Q: What does r²SCAN give for S replacing Si at the commensurate interface of B20 CoSi(001) with O-terminated α-quartz SiO<sub>2</sub>(0001) (Si replaced by a solute atom 0.7 Å from the interface, coverage one solute per 1.54 nm², 8 and 7 surface cells matched, relative rotation 0°, SiO<sub>2</sub> strained 2.9% and 1.8%) (remark: not checked against measurements; an idealized interface, with no sites tried inside the SiO2; the partner has distorted; the host has moments that may be an artifact; the interface was relaxed in a higher electronic state; the solute relaxes over 1 Å off that site)?
A: The E<sub>seg</sub> vs. substitutional solute in bulk CoSi (E<sub>seg</sub> < 0: segregation favored) is -1.75 eV.

Q: What does r²SCAN give for Si substituting for Co at the coincidence interface of B20 CoSi(001) with TiN(001) (substituting on the most compressed Co site, one antisite atom per 0.77 nm², matched at 4:9 surface cells, rotated by 0°, TiN strained by -2.4% and -2.4%) (remark: not checked against measurements; an idealized interface, with no sites tried inside the TiN; the host has moments that may be an artifact; the interface was relaxed in a higher electronic state)?
A: The E<sub>seg</sub> vs. substitutional solute in bulk CoSi (E<sub>seg</sub> < 0: segregation favored) is -0.54 eV.